{"compound": "B2 YMg", "space_group": "Pm-3m", "method": "r²SCAN", "ρ [g/cm^3]": 3.39, "energy above the lowest-energy combination of other phases [meV per atom]": -25, "E_coh per atom [eV per atom]": 3.03, "D(EF) [per eV per atom]": 1.20}
{"compound": "ThOsGe2", "space_group": "Cmcm", "method": "r²SCAN", "ρ [g/cm^3]": 11.62, "energy above the lowest-energy combination of other phases [meV per atom]": 74, "E_coh per atom [eV per atom]": 5.96, "D(EF) [per eV per atom]": 0.54}
{"compound": "chalcopyrite silver gallium sulfide", "method": "r²SCAN", "ρ [g/cm^3]": 4.66, "energy above the lowest-energy combination of other phases [meV per atom]": -79, "E_coh per atom [eV per atom]": 3.54, "expt.": "density = 4.72 g/cm³ (chalcopyrite, X-ray)"}
{"compound": "Ag2HgI4", "space_group": "P21/m", "method": "r²SCAN", "ρ [g/cm^3]": 5.77, "E_coh per atom [eV per atom]": 1.89, "expt.": "Ag2HgI4 (α (tetragonal)): density = 6.02 g/cm³"}
{"compound": "Sillén X1 phase BaBiO2Br", "method": "r2SCAN+rVV10", "ρ [g/cm^3]": 6.71, "energy above the lowest-energy combination of other phases [meV per atom]": -76, "E_coh per atom [eV per atom]": 4.58}
{"compound": "titanite (calcium titanium silicate)", "space_group": "C2/c", "method": "r²SCAN", "ρ [g/cm^3]": 3.54, "energy above the lowest-energy combination of other phases [meV per atom]": -28, "E_coh per atom [eV per atom]": 6.53, "expt.": "density = 3.5 g/cm³ (titanite)"}
{"compound": "CsPd4PTe2", "space_group": "P4/mmm", "method": "r²SCAN", "ρ [g/cm^3]": 7.37, "energy above the lowest-energy combination of other phases [meV per atom]": 118, "E_coh per atom [eV per atom]": 3.67, "D(EF) [per eV per atom]": 0.70}
{"compound": "PdAgH", "space_group": "R3m", "method": "r²SCAN", "ρ [g/cm^3]": 9.78, "energy above the lowest-energy combination of other phases [meV per atom]": -6, "D(EF) [per eV per atom]": 0.18}